Simulation summary

1. Si(nPr)Cl3 adsorbed on bare Co(0001), coverage 1.19 per nm², intact: rev-vdW-DF2 (remark: at best metastable, as a reacted form is lower in r2SCAN+rVV10) min. d(Cl–Co), adsorbate Cl to surface Co 2.67 Å